Calculated properties

[r²SCAN+rVV10] Ga2BaGeSe6 [#1]: phonon free energy at 50 K = 26 meV per atom, phonon free energy at 100 K = 20 meV per atom, phonon free energy at 200 K = -4 meV per atom, phonon free energy at 298 K = -39 meV per atom, phonon free energy at 600 K = -191 meV per atom, phonon free energy at 1000 K = -452 meV per atom
[r2SCAN] Na2ZnGeO4 [Pc]: phonon free energy at 50 K = 62 meV per atom, phonon free energy at 100 K = 60 meV per atom, phonon free energy at 200 K = 50 meV per atom, phonon free energy at 298 K = 31 meV per atom, phonon free energy at 600 K = -62 meV per atom, phonon free energy at 1000 K = -242 meV per atom
[r2SCAN] CsCN5 [#14]: phonon free energy at 50 K = 117 meV per atom, phonon free energy at 100 K = 114 meV per atom, phonon free energy at 200 K = 101 meV per atom, phonon free energy at 298 K = 82 meV per atom, phonon free energy at 600 K = -1 meV per atom, phonon free energy at 1000 K = -158 meV per atom
[r2SCAN] α-Gd2Si2O7: phonon free energy at 50 K = 82 meV per atom, phonon free energy at 100 K = 80 meV per atom, phonon free energy at 200 K = 71 meV per atom, phonon free energy at 298 K = 56 meV per atom, phonon free energy at 600 K = -24 meV per atom, phonon free energy at 1000 K = -183 meV per atom
[r2SCAN] Ga6Ba4O12S [#217]: phonon free energy at 50 K = 58 meV per atom, phonon free energy at 100 K = 55 meV per atom, phonon free energy at 200 K = 40 meV per atom, phonon free energy at 298 K = 18 meV per atom, phonon free energy at 600 K = -89 meV per atom, phonon free energy at 1000 K = -287 meV per atom
[r2SCAN] α-Cr2Ti: phonon free energy at 50 K = 46 meV per atom, phonon free energy at 100 K = 45 meV per atom, phonon free energy at 200 K = 35 meV per atom, phonon free energy at 298 K = 16 meV per atom, phonon free energy at 600 K = -84 meV per atom, phonon free energy at 1000 K = -275 meV per atom
[r²SCAN+U] BiMnO5P [#14]: phonon free energy at 50 K = 75 meV per atom, phonon free energy at 100 K = 73 meV per atom, phonon free energy at 200 K = 62 meV per atom, phonon free energy at 298 K = 44 meV per atom, phonon free energy at 600 K = -45 meV per atom, phonon free energy at 1000 K = -218 meV per atom
[r2SCAN] CoSr3N3 [#176]: phonon free energy at 50 K = 48 meV per atom, phonon free energy at 100 K = 46 meV per atom, phonon free energy at 200 K = 32 meV per atom, phonon free energy at 298 K = 8 meV per atom, phonon free energy at 600 K = -102 meV per atom, phonon free energy at 1000 K = -306 meV per atom
[r²SCAN+U] NiSbAsO6 [P-31c]: phonon free energy at 50 K = 78 meV per atom, phonon free energy at 100 K = 77 meV per atom, phonon free energy at 200 K = 71 meV per atom, phonon free energy at 298 K = 58 meV per atom, phonon free energy at 600 K = -15 meV per atom, phonon free energy at 1000 K = -165 meV per atom
[r²SCAN+rVV10] Sr5Sb3 [#193]: phonon free energy at 50 K = 16 meV per atom, phonon free energy at 100 K = 9 meV per atom, phonon free energy at 200 K = -22 meV per atom, phonon free energy at 298 K = -64 meV per atom, phonon free energy at 600 K = -239 meV per atom, phonon free energy at 1000 K = -531 meV per atom
[r2SCAN] CoWP2 [#194]: phonon free energy at 50 K = 49 meV per atom, phonon free energy at 100 K = 47 meV per atom, phonon free energy at 200 K = 36 meV per atom, phonon free energy at 298 K = 16 meV per atom, phonon free energy at 600 K = -85 meV per atom, phonon free energy at 1000 K = -277 meV per atom
[r2SCAN] AlZn2AgO4 [#121]: phonon free energy at 50 K = 63 meV per atom, phonon free energy at 100 K = 60 meV per atom, phonon free energy at 200 K = 48 meV per atom, phonon free energy at 298 K = 28 meV per atom, phonon free energy at 600 K = -69 meV per atom, phonon free energy at 1000 K = -253 meV per atom
[r2SCAN] NbRhO4 [#13]: phonon free energy at 50 K = 72 meV per atom, phonon free energy at 100 K = 71 meV per atom, phonon free energy at 200 K = 65 meV per atom, phonon free energy at 298 K = 51 meV per atom, phonon free energy at 600 K = -26 meV per atom, phonon free energy at 1000 K = -182 meV per atom
[r²SCAN+rVV10] InAgSiSe4 [#82]: phonon free energy at 50 K = 29 meV per atom, phonon free energy at 100 K = 24 meV per atom, phonon free energy at 200 K = 0.0 meV per atom, phonon free energy at 298 K = -34 meV per atom, phonon free energy at 600 K = -182 meV per atom, phonon free energy at 1000 K = -436 meV per atom
[r2SCAN] HfMgN2 [#141]: phonon free energy at 50 K = 68 meV per atom, phonon free energy at 100 K = 67 meV per atom, phonon free energy at 200 K = 59 meV per atom, phonon free energy at 298 K = 44 meV per atom, phonon free energy at 600 K = -38 meV per atom, phonon free energy at 1000 K = -202 meV per atom
[r²SCAN+rVV10] AgErTe2 [#113]: phonon free energy at 50 K = 16 meV per atom, phonon free energy at 100 K = 7 meV per atom, phonon free energy at 200 K = -25 meV per atom, phonon free energy at 298 K = -69 meV per atom, phonon free energy at 600 K = -249 meV per atom, phonon free energy at 1000 K = -547 meV per atom